DFT results

1. tetragonal LiZn4PBi2 (P4/mmm): MACE-MPA-0 (machine-learned potential) cell volume per atom 28 Å^3/atom
2. NaScZn4P4 (P2/m): DFT-LDA theoretical E_gap 0.0 eV